Calculated properties

Compound, Symmetry, Theory, Result, observed
zinc-blende InP, F-43m, WC, Poisson's ratio (Hill) 0.293; empirical Vickers hardness estimate 4.899 GPa; longitudinal wave velocity of the polycrystalline aggregate 4.817 km/s; polycrystalline transverse sound velocity 2.606 km/s; θD from elastic constants 294.8 K, "Poisson's ratio = 0.36, Knoop hardness = 535 kgf/mm², or 5.25 GPa (zincblende, 300 K), longitudinal speed of sound = 5.13 km/s (zincblende, 300 K), transverse speed of sound = 3.08 km/s, Debye temperature = 321 K (zincblende, 0 K)"
rock-salt hafnium monocarbide, -, DFT (LDA), Poisson's ratio (Hill) 0.204; longitudinal wave velocity of the polycrystalline aggregate 6.346 km/s; polycrystalline transverse sound velocity 3.869 km/s; θD from elastic constants 555.8 K, "Poisson's ratio = 0.18 (298 K), Debye temperature = 549 K (NaCl type, calorimetric)"